Calculated properties

organosilicate glass (SiCOH) with one methyl group to three Si (modelled as Si30C10O55H30), one CO2 molecule, at one cell's bottleneck, in a ring of 11 Si and 11 O atoms, centred 1.64 Å from the nearest atom of the undisturbed glass, closest contact O to H 2.38 Å, at the transition state by r²SCAN+rVV10 (remark: the glass is a bond-switching model) → molecular Bader charge -0.02 e, maximum bond length in the molecule 1.170 angstrom, largest single-atom displacement of the glass network 1.59 angstrom, glass strain energy 0.47 eV
amorphous SiO2, one N2 molecule, at one cell's bottleneck, in a ring of 9 Si and 9 O atoms, centred 2.58 Å from the nearest atom of the undisturbed glass, closest contact N to O 2.75 Å, at the transition state by r²SCAN+rVV10 (remark: a learned potential made the glass) → molecular Bader charge -0.01 e, bond length r of the molecule 1.112 angstrom, largest single-atom displacement of the glass network 0.23 angstrom, glass strain energy 0.07 eV
amorphous porous organosilicate (SiCOH) with a 2:3 molar ratio of methyl groups to silicon (Si$_{27}$C$_{18}$O$_{45}$H$_{54}$ structural model), one CO2 molecule, site of lowest insertion energy in one supercell, nearest atom of the unperturbed glass 2.99 Å from its center, tightest contact O–H 2.53 Å, thermal motion neglected by r²SCAN+rVV10 (remark: the glass is a bond-switching model) → molecular Bader charge -0.01 e, maximum bond length in the molecule 1.168 angstrom, largest single-atom displacement of the glass network 0.23 angstrom, glass strain energy 0.02 eV
amorphous SiO$_2$ (OH/Si = 1/6, modeled as Si$_{36}$O$_{75}$H$_6$), one CH4 molecule, lowest-energy interstitial site of one cell, centre 3.34 Å from the nearest pristine host atom, shortest nonbonded contact H···H 2.57 Å, static configuration by r²SCAN+rVV10 (remark: the glass is a bond-switching model) → molecular Bader charge 0.01 e, maximum bond length in the molecule 1.093 angstrom, largest single-atom displacement of the glass network 0.03 angstrom, glass strain energy 0.00 eV
non-crystalline SiBCN with 8 atom % H (represented by Si$_{28}$B$_{24}$N$_{54}$C$_8$H$_{10}$), one triplet O2 molecule, at one cell's bottleneck, in a ring of 2 Si, 5 B, 2 C and 5 N atoms, centred 1.31 Å from the nearest atom of the undisturbed glass, closest contact O to H 1.96 Å, at the transition state by r²SCAN+rVV10 (remark: the glass is a bond-switching model; the search can miss sites where the gas takes an electron or reacts; for the intact gas, which may also react with the glass) → molecular Bader charge -0.20 e, on-molecule spin as a fraction of the free-molecule spin (S/S$_{free}$) 0.91, bond length r of the molecule 1.244 angstrom, largest single-atom displacement of the glass network 0.71 angstrom, glass strain energy 0.46 eV
H-free a-SiO_xC_y with 9 at.% C (cell composition Si$_{42}$C$_{10}$O$_{64}$), one NO molecule, transition state at a single cell's bottleneck: centre to nearest atom of the empty glass 2.82 Å, shortest guest–glass separation N···O 2.87 Å by r²SCAN+rVV10 (remark: the glass is a bond-switching model; the search can miss sites where the gas takes an electron or reacts; what the saddle joins is unconfirmed; the top is approximate, as no saddle converged) → molecular Bader charge 0.00 e, on-molecule spin as a fraction of the free-molecule spin (S/S$_{free}$) 0.99, bond length r of the molecule 1.165 angstrom, largest single-atom displacement of the glass network 0.03 angstrom, glass strain energy 0.00 eV
Si$_4$O$_5$N$_2$ glass, one CO2 molecule, transition state for passage through the bottleneck of one cell (ring of 6 Si, 3 N and 3 O), centred 1.77 Å from the nearest atom of the undeformed glass, tightest contact C to O at 2.40 Å by r²SCAN+rVV10 (remark: a learned potential made the glass; for the intact gas, which may also react with the glass) → molecular Bader charge -0.08 e, maximum bond length in the molecule 1.170 angstrom, largest single-atom displacement of the glass network 0.64 angstrom, glass strain energy 0.61 eV
C$_{96}$H$_{54}$ model of a-C:H at 36 at% H, one triplet O2 molecule, site of lowest insertion energy in one supercell, nearest atom of the unperturbed glass 2.88 Å from its center, tightest contact O–H 2.67 Å, thermal motion neglected by r²SCAN+rVV10 (remark: the glass is a bond-switching model; the search can miss sites where the gas takes an electron or reacts; another electronic state may be lower) → molecular Bader charge -0.06 e, on-molecule spin as a fraction of the free-molecule spin (S/S$_{free}$) 0.97, bond length r of the molecule 1.232 angstrom, largest single-atom displacement of the glass network 0.01 angstrom, glass strain energy 0.00 eV
phosphosilicate glass with one P to eight Si (modelled as Si32P4O74), one CH4 molecule, at one cell's bottleneck, centred 2.08 Å from the nearest atom of the undisturbed glass, closest contact H to O 2.08 Å, at the transition state by r²SCAN+rVV10 (remark: the glass is a bond-switching model) → molecular Bader charge 0.01 e, maximum bond length in the molecule 1.093 angstrom, largest single-atom displacement of the glass network 0.73 angstrom, glass strain energy 0.64 eV
borophosphosilicate glass (BPSG) with 3 B and 2 P atoms per 14 Si atoms (Si$_{28}$B$_6$P$_4$O$_{75}$ cell), one H2O molecule, site of lowest insertion energy in one supercell, nearest atom of the unperturbed glass 2.81 Å from its center, tightest contact H–O 1.88 Å, thermal motion neglected by r²SCAN+rVV10 (remark: the glass is a bond-switching model) → molecular Bader charge 0.00 e, maximum bond length in the molecule 0.974 angstrom, largest single-atom displacement of the glass network 0.18 angstrom, glass strain energy 0.08 eV
non-crystalline SiOCN with 11 atom % H (represented by Si$_{40}$O$_{40}$N$_{18}$C$_{10}$H$_{14}$), one HCl molecule, site of lowest insertion energy in one supercell, nearest atom of the unperturbed glass 2.78 Å from its center, tightest contact H–O 1.80 Å, thermal motion neglected by r²SCAN+rVV10 (remark: the glass is a bond-switching model; for the intact gas, which may also react with the glass) → molecular Bader charge -0.01 e, bond length r of the molecule 1.304 angstrom, largest single-atom displacement of the glass network 0.37 angstrom, glass strain energy 0.05 eV
fluorosilicate glass (SiOF) with 7% F (modelled as Si36F8O68), one NH3 molecule, at one cell's lowest site, centred 2.38 Å from the nearest atom of the undisturbed glass, closest contact N to Si 2.05 Å, at rest by r²SCAN+rVV10 (remark: the glass is a bond-switching model) → molecular Bader charge 0.06 e, maximum bond length in the molecule 1.023 angstrom, largest single-atom displacement of the glass network 0.39 angstrom, glass strain energy 1.16 eV
amorphous SiCN:H dielectric whose H atomic fraction is 39% (represented by Si$_{36}$N$_{22}$C$_{28}$H$_{54}$), one NO molecule, site of lowest insertion energy in one supercell, nearest atom of the unperturbed glass 2.64 Å from its center, tightest contact N–H 2.39 Å, thermal motion neglected by r²SCAN+rVV10 (remark: the glass is a bond-switching model; the search can miss sites where the gas takes an electron or reacts) → molecular Bader charge -0.04 e, on-molecule spin as a fraction of the free-molecule spin (S/S$_{free}$) 0.99, bond length r of the molecule 1.168 angstrom, largest single-atom displacement of the glass network 0.06 angstrom, glass strain energy 0.00 eV
Si$_{22}$C$_{22}$O$_{33}$H$_{66}$ model of organosilicate glass (SiCOH) with a methyl-to-silicon ratio of 1, one NH3 molecule, site of lowest insertion energy in one supercell, nearest atom of the unperturbed glass 2.51 Å from its center, tightest contact H–O 2.35 Å, thermal motion neglected by r²SCAN+rVV10 (remark: the glass is a bond-switching model) → molecular Bader charge 0.02 e, maximum bond length in the molecule 1.020 angstrom, largest single-atom displacement of the glass network 0.23 angstrom, glass strain energy 0.02 eV
amorphous sp²-bonded BN, one NH3 molecule, at one cell's lowest site, centred 2.07 Å from the nearest atom of the undisturbed glass, closest contact N to B 1.62 Å, at rest by r²SCAN+rVV10 (remark: the glass is a bond-switching model; for the intact gas, which may also react with the glass) → molecular Bader charge 0.01 e, maximum bond length in the molecule 1.033 angstrom, largest single-atom displacement of the glass network 0.39 angstrom, glass strain energy 1.19 eV
amorphous Al2SiO5, one triplet O2 molecule, at one cell's bottleneck, in a ring of 2 Al, 3 Si and 5 O atoms, centred 1.64 Å from the nearest atom of the undisturbed glass, closest contact O to Al 2.01 Å, at the transition state by r²SCAN+rVV10 (remark: a learned potential made the glass; the search can miss sites where the gas takes an electron or reacts) → molecular Bader charge -0.29 e, on-molecule spin as a fraction of the free-molecule spin (S/S$_{free}$) 0.88, bond length r of the molecule 1.260 angstrom, largest single-atom displacement of the glass network 0.68 angstrom, glass strain energy 1.06 eV
non-crystalline SiC hydrogenated to 42 at.% H (cell formula Si$_{40}$C$_{44}$H$_{60}$), one N2 molecule, site of lowest insertion energy in one supercell, nearest atom of the unperturbed glass 2.3 Å from its center, tightest contact N–H 2.43 Å, thermal motion neglected by r²SCAN+rVV10 (remark: the glass is a bond-switching model) → molecular Bader charge -0.05 e, bond length r of the molecule 1.114 angstrom, largest single-atom displacement of the glass network 0.30 angstrom, glass strain energy 0.05 eV
Al$_2$O$_3$ glass, one H2O molecule, site of lowest insertion energy in one supercell, nearest atom of the unperturbed glass 1.75 Å from its center, tightest contact H–O 1.36 Å, thermal motion neglected by r²SCAN+rVV10 (remark: a learned potential made the glass; bonds of the glass change; for the intact gas, which may also react with the glass) → molecular Bader charge -0.15 e, maximum bond length in the molecule 1.063 angstrom, largest single-atom displacement of the glass network 1.19 angstrom, glass strain energy 1.82 eV, residual deformation energy of the host after guest removal 0.17 eV